DFT results

DFT (PBEsol) gives trigonal CMo2 (space group P-3m1) a mean density of states in a window of roughly ±0.4 eV centred on EF of 0.504 states/eV per atom.
DFT (LDA) gives triclinic intermetallic ZrAuGaSn (space group P-1) a mean density of states in a window of roughly ±0.4 eV centred on EF of 0.443 states/eV per atom.
DFT (r2SCAN) predicts that tetragonal intermetallic MoWPt8 (space group P4/m) has a mean density of states in a window of roughly ±0.4 eV centred on EF of 0.824 states/eV per atom, a highest phonon frequency at q = 0 for the cell used in the calculation of 189.7 cm⁻¹ and an energy of mixing ΔE_mix (reference states: MoPt4 and WPt4, both in space group I4/m) of -0.090 meV per atom.
DFT (PBEsol) predicts that tetragonal intermetallic HfZr5Rh4Cu2 (space group I4mm) ((110) biaxial strain, ε∥ = +4.5%, ε⊥ = 0) has a mean density of states in a window of roughly ±0.4 eV centred on EF of 0.925 states/eV per atom, a total energy per atom referenced to zero strain of 65.39 meV per atom and an average in-plane normal stress (+ tensile, − compressive) of 12.40 GPa.
HISS gives orthorhombic intermetallic CuAg2 (space group Fmmm) (remark: doubtful: the cells may differ in a second way, such as a distortion that only some of them made, so their differences needn't come from the stated change) a mean density of states in a window of roughly ±0.4 eV centred on EF of 0.220 states/eV per atom.
DFT (PBEsol) predicts that La4Y2SnSiC2 (space group I4/mmm) has a mean density of states in a window of roughly ±0.4 eV centred on EF of 0.537 states/eV per atom, a modulus of rigidity (Hill average) of 47.03 GPa, an isotropic Young's modulus in the Voigt–Reuss–Hill (VRH) scheme of 116.2 GPa, a highest phonon frequency at q = 0 for the cell used in the calculation of 449.5 cm⁻¹, a Poisson's ratio νH in the Hill approximation of 0.236 and a longitudinal acoustic velocity (polycrystalline average) of 4.779 km/s.
DFT (PBEsol) predicts that trigonal intermetallic Mn2FeNi9 (space group P-3m1) has a mean density of states in a window of roughly ±0.4 eV centred on EF of 0.937 states/eV per atom, a spin polarization near EF of -3.02 %, a modulus of rigidity (Hill average) of 109.3 GPa, an isotropic Young's modulus in the Voigt–Reuss–Hill (VRH) scheme of 279.3 GPa, a C11 of 383.0 GPa and a C12 of 136.0 GPa.
TM gives FeIr3 (space group P4/mmm) (+3.6% biaxial strain in the (110) plane, other dimensions held) a mean density of states in a window of roughly ±0.4 eV centred on EF of 1.094 states/eV per atom, a largest on-site spin moment of 2.927 μ_B, a total energy per atom referenced to zero strain of 76.04 meV per atom and an average in-plane normal stress (+ tensile, − compressive) of 22.81 GPa.
r2SCAN+SOC predicts that orthorhombic LaRuGeSi2 (space group Fmm2) has a mean density of states in a window of roughly ±0.4 eV centred on EF of 0.364 states/eV per atom.
AM05 predicts that rhombohedral Al (aluminum) (space group R-3m) has a mean density of states in a window of roughly ±0.4 eV centred on EF of 0.388 states/eV per atom.
DFT (r2SCAN) gives Y2ScRh3Ni3In3 (space group Imm2) (-0.5% biaxial strain in the (010) plane) a mean density of states in a window of roughly ±0.4 eV centred on EF of 0.628 states/eV per atom, a total energy per atom referenced to zero strain of 0.471 meV per atom and an average in-plane normal stress (+ tensile, − compressive) of -1.010 GPa.
DFT (r2SCAN) predicts that monoclinic intermetallic AuAg4Sn (space group Pm) has a mean density of states in a window of roughly ±0.4 eV centred on EF of 0.255 states/eV per atom.